{"compound": "Si(100)-(2×1) with two F atoms per dimer, one at each end", "system": "surface Si atom (bonded to 3 Si, and to F of the adsorbate; 2.8 Å below the adsorbate-free surface's top heavy atom) beside reacted ClF3 (split into Cl (on Si) and 3 × F (on Si)), coverage = 0.85/nm2", "method": "r²SCAN on r²SCAN+rVV10 geometries", "remark": "other products may be lower", "Bader effective charge of silicon in the ground state [e]": 0.67, "Bader charge on core-ionised Si, counting the hole's positive charge [e]": -0.38}